According to DFT (r2SCAN), hexagonal Lu2Ni12P7 (P-6) has a formation enthalpy of -0.80 eV atom⁻¹.
At the r2SCAN linear response, Monte Carlo level, tetragonal Zn3Ni3Co2Se8 (P-4) (transition: Curie) shows a Curie point from linear-response theory of 338 K.
According to DFT (r2SCAN), cubic RuPdAl2 (Fm-3m) has a magnetic moment of 0.00 μ_B/atom.
According to DFT (r2SCAN), NaCl-type neodymium monotelluride (remark: 4f moments left out) has a magnetic moment of 0.00 μ_B/atom.